Crystal & Functional & Remark & Result \\
\hline
Cc Cu2SiS3(010) on I-42d SiO2(100) & r2SCAN+rVV10 with HSE06 band edges & - & valence band offset (Cu$_2$SiS$_3$ relative to SiO$_2$) 4.53 eV; conduction band offset (Cu$_2$SiS$_3$ relative to SiO$_2$) -0.789 eV \\
kesterite-type Cu$_2$ZnSnS$_4$(100) covered by tetragonal ZnGeP$_2$(100) & r2SCAN+rVV10 with HSE06 band edges & - & valence band offset (ZnGeP$_2$ relative to Cu$_2$ZnSnS$_4$) 0.00627 eV; conduction band offset (ZnGeP$_2$ relative to Cu$_2$ZnSnS$_4$) 0.544 eV \\
rhombohedral double perovskite Ba$_2$BiSbO$_6$(10$\bar{1}$4) covered by monoclinic SrBi$_2$O$_4$(100) & r2SCAN+rVV10 with HSE06 band edges & - & valence band offset (SrBi$_2$O$_4$ relative to Ba$_2$BiSbO$_6$) -0.330 eV; conduction band offset (SrBi$_2$O$_4$ relative to Ba$_2$BiSbO$_6$) 0.502 eV \\
chalcopyrite-type CuPN$_2$(101) covered by NaCl-type NaI(100) & r2SCAN+rVV10 with HSE06 band edges & - & valence band offset (NaI relative to CuPN$_2$) 0.118 eV; conduction band offset (NaI relative to CuPN$_2$) 1.30 eV \\
rhombohedral RbSmO$_2$(10$\bar{1}$4) covered by orthorhombic Ba$_2$ZnSb$_2$(110) & r2SCAN+rVV10 with HSE06 band edges & 4f levels left out & valence band offset (Ba$_2$ZnSb$_2$ relative to RbSmO$_2$) 2.79 eV; conduction band offset (Ba$_2$ZnSb$_2$ relative to RbSmO$_2$) -1.48 eV \\
tetragonal AgGaS$_2$(101) covered by cubic AlAs(110) & r2SCAN+rVV10 with HSE06 band edges & - & valence band offset (AlAs relative to AgGaS$_2$) 0.722 eV; conduction band offset (AlAs relative to AgGaS$_2$) 0.431 eV \\
tetragonal Y$_2$Ge$_2$O$_7$(101) covered by cubic CdTe(110), fit 2 & r2SCAN+rVV10 with HSE06 band edges & - & valence band offset (CdTe relative to Y$_2$Ge$_2$O$_7$) 2.87 eV; conduction band offset (CdTe relative to Y$_2$Ge$_2$O$_7$) -1.67 eV \\
I-42d MgSiAs2(100) on P63/mmc MoTe2(0001) & r2SCAN+rVV10 with HSE06 band edges & - & valence band offset (MgSiAs$_2$ relative to MoTe$_2$) -0.165 eV; conduction band offset (MgSiAs$_2$ relative to MoTe$_2$) 0.383 eV \\